Calculated properties

clean TiN (100) facet, reaction 2 CH3SO3* → C2H6SO3* + SO3* at a full inhibitor layer of methanesulfonic acid (bound by MeSO3H → CH3SO3* + ½ H2; 5.6 per nm²), 1.78 nm² supercell | transition-state theory on optB88-vdW//r2SCAN+rVV10 (remark: r2SCAN+rVV10 missed its lab check on layers' densities and losses; with estimated vibrations) | common logarithm of the forward-reaction rate coefficient in s⁻¹ at 250 °C -11.0
amino-functionalized HfO2(001) (monoclinic phase, μ-NH2 coverage 3.8/nm², μ-OH coverage 3.8/nm²), reaction C4H9S* → C4H8 + S* + H* at a full inhibitor layer of butanethiol (bound by BuSH + NH2* → C4H9S* + NH3; 3.8 per nm²), 1.06 nm² supercell | transition-state theory on ωB97M-V//r2SCAN+rVV10 (remark: r2SCAN+rVV10 missed its lab check on layers' densities and losses; a higher saddle may lie on the way; other bonds change too; the slab has a lower form; with estimated vibrations) | common logarithm of the forward-reaction rate coefficient in s⁻¹ at 250 °C -17.9